Computed values

| formula | space group | theory | mixing enthalpy with respect to P4/mmm CoV and P4/mmm CoNb [meV/atom] |
|---|---|---|---|
| Co4Nb3V | I4/mmm, no. 139 | RPA@r2SCAN | 19.51 |